DFT results

Task: estimate the r²SCAN+U result for tetragonal cupric molybdate (CuMoO4) (space group I41md).
Answer: density 5.69 g/cm³ and energy above the convex hull of competing phases 117 meV/atom

Task: estimate the DFT-r2SCAN result for orthorhombic Ga2GeO5 (space group Cmcm).
Answer: density 5.67 g/cm³, energy above the convex hull of competing phases 56 meV/atom and crystal binding energy relative to isolated atoms 4.90 eV per atom
In experiments on Ga2GeO5 (Pnnm), the density is 4.98 g/cm³.

Task: estimate the DFT-r2SCAN result for orthorhombic Al3B8 (space group Fmmm).
Answer: density 2.85 g/cm³, crystal binding energy relative to isolated atoms 5.49 eV per atom and total density of states (TDOS) at EF 0.176 per eV per atom

Task: estimate the DFT-r2SCAN result for orthorhombic RuCuO3 (space group Imm2).
Answer: density 7.02 g/cm³, energy above the convex hull of competing phases 92 meV/atom, crystal binding energy relative to isolated atoms 4.67 eV per atom and total density of states (TDOS) at EF 0.28 per eV per atom

Q: What does DFT-r2SCAN give for Ba2Ca3O5 (space group P-3m1)?
A: The density is 4.85 g/cm³ and the crystal binding energy relative to isolated atoms is 5.42 eV per atom.

Task: estimate the DFT-r2SCAN result for triclinic ZrCu3O4 (space group P-1).
Answer: density 6.32 g/cm³, energy above the convex hull of competing phases 165 meV/atom and crystal binding energy relative to isolated atoms 5.22 eV per atom

Q: What does r²SCAN+rVV10 give for rhombohedral MgGeBi2 (space group R3m)?
A: The density is 7.32 g/cm³, the energy above the convex hull of competing phases is 114 meV/atom, the crystal binding energy relative to isolated atoms is 2.76 eV per atom and the total density of states (TDOS) at EF is 0.15 per eV per atom.

Task: estimate the r²SCAN+rVV10 result for LaSc2NbS6 (space group C2/m).
Answer: density 4.10 g/cm³, energy above the convex hull of competing phases 104 meV/atom, crystal binding energy relative to isolated atoms 5.80 eV per atom and total density of states (TDOS) at EF 0.17 per eV per atom

Task: estimate the r²SCAN+rVV10 result for tetragonal divanadium pentoxide (V2O5) (space group I-42d).
Answer: density 3.26 g/cm³ and crystal binding energy relative to isolated atoms 5.50 eV per atom
When V2O5 (Pmmn) is measured, the density is 3.357 g/cm³ and the cohesive energy is 5.6292 eV per atom (0 K).

Task: estimate the DFT-r2SCAN result for tetragonal Ti3B2 (space group P4/mbm).
Answer: density 4.64 g/cm³, energy above the convex hull of competing phases 77 meV/atom, crystal binding energy relative to isolated atoms 5.92 eV per atom and total density of states (TDOS) at EF 0.52 per eV per atom

Task: estimate the r²SCAN+rVV10 result for Ti2WO7 (space group P21).
Answer: density 5.25 g/cm³, energy above the convex hull of competing phases 42 meV/atom and crystal binding energy relative to isolated atoms 6.74 eV per atom

Task: estimate the DFT-r2SCAN result for Ag2GaBO4 (space group Pc).
Answer: density 6.61 g/cm³, energy above the convex hull of competing phases 84 meV/atom and crystal binding energy relative to isolated atoms 4.74 eV per atom

Task: estimate the DFT-r2SCAN result for tetragonal IrOs4Ta2ScB2 (space group P4/mbm).
Answer: density 16.93 g/cm³, energy above the convex hull of competing phases 118 meV/atom, crystal binding energy relative to isolated atoms 7.67 eV per atom and total density of states (TDOS) at EF 0.28 per eV per atom

Task: estimate the r²SCAN+rVV10 result for rhombohedral HfMgSe3 (space group R-3).
Answer: density 6.17 g/cm³, energy above the convex hull of competing phases 56 meV/atom and crystal binding energy relative to isolated atoms 4.78 eV per atom

Q: What does DFT-r2SCAN give for monoclinic Ca5CAs2 (space group P21/c)?
A: The density is 2.99 g/cm³, the energy above the convex hull of competing phases is 63 meV/atom and the crystal binding energy relative to isolated atoms is 3.84 eV per atom.

Q: What does DFT-r2SCAN give for orthorhombic Cu4Ti3Ca3 (space group Amm2)?
A: The density is 4.00 g/cm³, the energy above the convex hull of competing phases is 66 meV/atom, the crystal binding energy relative to isolated atoms is 3.63 eV per atom and the total density of states (TDOS) at EF is 0.71 per eV per atom.